Computed values

When Ni₂PAs in P6̄m2 (+3% biaxial (0001) strain at constant perpendicular cell length) is calculated with LDA, the lowest Γ-point phonon frequency excluding acoustic modes (imaginary reported as negative) is 80.26 cm⁻¹.
When SiSn in P6₃mc is calculated with GGA-PBE, the lowest Γ-point phonon frequency excluding acoustic modes (imaginary reported as negative) is 47.65 cm⁻¹.
We ran SevenNet-l3i5+D3(BJ) (machine-learned potential) on orthorhombic tridymite (silica) in C222₁ (+1.6% uniaxial strain parallel to [100]) and found that its lowest Γ-point phonon frequency excluding acoustic modes (imaginary reported as negative) is 49.63 cm⁻¹.
When ScBi₂FeO₆ in R3 is calculated with CHGNet 0.3.0 (machine-learned potential), the lowest Γ-point phonon frequency excluding acoustic modes (imaginary reported as negative) is 78.23 cm⁻¹.